Simulation summary

In2O6TlY [R3]; r2SCAN shifted to the HSE06 gap; zero-frequency electronic refractive index 2.09; ion-clamped dielectric constant 4.38; optical constant n at 589 nm 2.18; long-wavelength birefringence 0.081; birefringence Δn at 589 nm 0.093; Abbe's number 14
B4Li6O12Zn3 [P-1]; r2SCAN shifted to the HSE06 gap; zero-frequency electronic refractive index 1.62; ion-clamped dielectric constant 2.62; optical constant n at 589 nm 1.63; long-wavelength birefringence 0.067; birefringence Δn at 589 nm 0.070; Abbe's number 63
Br5Cl7Sr6 [Amm2]; r2SCAN+rVV10 shifted to the HSE06 gap; zero-frequency electronic refractive index 1.65; ion-clamped dielectric constant 2.71; optical constant n at 589 nm 1.67; long-wavelength birefringence 0.038; birefringence Δn at 589 nm 0.041; Abbe's number 41
BaCsSb [P4/nmm]; r2SCAN+rVV10 shifted to the HSE06 gap; zero-frequency electronic refractive index 2.53; ion-clamped dielectric constant 6.41; optical constant n at 589 nm 3.25; long-wavelength birefringence 0.026; birefringence Δn at 589 nm 0.093; optical absorption edge at 1 μm⁻¹ (direct transitions only) 1.93 eV
Ba5Si8O21 [C2/c]; r2SCAN shifted to the HSE06 gap; zero-frequency electronic refractive index 1.62; ion-clamped dielectric constant 2.61; optical constant n at 589 nm 1.63; long-wavelength birefringence 0.022; birefringence Δn at 589 nm 0.023; Abbe's number 68
Cs2H9Tc [P-62m]; r2SCAN shifted to the HSE06 gap; zero-frequency electronic refractive index 1.71; ion-clamped dielectric constant 2.93; optical constant n at 589 nm 1.74; long-wavelength birefringence 0.004; birefringence Δn at 589 nm 0.003; Abbe's number 35
C7H13N3O5 [P21]; r2SCAN+rVV10 shifted to the HSE06 gap; zero-frequency electronic refractive index 1.63; ion-clamped dielectric constant 2.64; optical constant n at 589 nm 1.64; long-wavelength birefringence 0.177; birefringence Δn at 589 nm 0.194; Abbe's number 51
NpO6Pa [I4/mmm]; r2SCAN shifted to the HSE06 gap; zero-frequency electronic refractive index 2.06; ion-clamped dielectric constant 4.23; optical constant n at 589 nm 2.14; long-wavelength birefringence 0.049; birefringence Δn at 589 nm 0.055; optical absorption edge at 1 μm⁻¹ (direct transitions only) 3.87 eV
C10H8Cl4O6Pb [C2/c]; r2SCAN+rVV10 shifted to the HSE06 gap; zero-frequency electronic refractive index 1.73; ion-clamped dielectric constant 2.98; optical constant n at 589 nm 1.76; long-wavelength birefringence 0.159; birefringence Δn at 589 nm 0.180; Abbe's number 26
Cl4CsK2Tl [P2/m]; r2SCAN+rVV10 shifted to the HSE06 gap; zero-frequency electronic refractive index 1.69; ion-clamped dielectric constant 2.86; optical constant n at 589 nm 1.72; long-wavelength birefringence 0.013; birefringence Δn at 589 nm 0.015; Abbe's number 32
CoK6Se4 [P63mc]; r2SCAN+rVV10 shifted to the HSE06 gap; zero-frequency electronic refractive index 1.93; ion-clamped dielectric constant 3.73; optical constant n at 589 nm 2.04; long-wavelength birefringence 0.011; birefringence Δn at 589 nm 0.018; optical absorption edge at 1 μm⁻¹ (direct transitions only) 2.71 eV
Zr3Br4Cl2 [P3m1]; r2SCAN+rVV10 shifted to the HSE06 gap; zero-frequency electronic refractive index 2.92; ion-clamped dielectric constant 8.53; optical constant n at 589 nm 4.47; long-wavelength birefringence 0.958; birefringence Δn at 589 nm 2.673; optical absorption edge at 1 μm⁻¹ (direct transitions only) 1.81 eV
H2KSe2Tl [I4/m]; r2SCAN shifted to the HSE06 gap; zero-frequency electronic refractive index 2.31; ion-clamped dielectric constant 5.34; optical constant n at 589 nm 2.51; long-wavelength birefringence 0.090; birefringence Δn at 589 nm 0.097; optical absorption edge at 1 μm⁻¹ (direct transitions only) 2.83 eV
F2MgO6Se2 [P-3]; r2SCAN+rVV10 shifted to the HSE06 gap; zero-frequency electronic refractive index 1.61; ion-clamped dielectric constant 2.60; optical constant n at 589 nm 1.63; long-wavelength birefringence 0.110; birefringence Δn at 589 nm 0.116; Abbe's number 53
C8H4BrN2OTl [P21/c]; r2SCAN+rVV10 shifted to the HSE06 gap; zero-frequency electronic refractive index 1.98; ion-clamped dielectric constant 3.92; optical constant n at 589 nm 2.09; long-wavelength birefringence 0.425; birefringence Δn at 589 nm 0.566; Abbe's number 10
Mn4O15Sr7 [P21/c]; r2SCAN+U shifted to the HSE06 gap; zero-frequency electronic refractive index 2.11; ion-clamped dielectric constant 4.44; optical constant n at 589 nm 2.19; long-wavelength birefringence 0.062; birefringence Δn at 589 nm 0.073; Abbe's number 18